First-principles data

Crystal; Symmetry; Method; Volume [Å³ per atom]
Pt3S4; R-3m; vdW-DF-cx; 17.4